According to HSE06@PBE, the (100) surface of GeSi3 (C2/m) (12.7 Å film, hydrogen-capped) has an IP of 5.0 eV. According to DFT (PBE), neutral Te<sub>W</sub> in hexagonal WMoSe<sub>2</sub>Te<sub>2</sub> (P-6m2) (supercell of 24 atoms) has a theoretical largest eigenvalue gap in the neighborhood of the Fermi level of 0.264 eV and a theoretical energy gap between occupied and unoccupied states of 0.000 eV.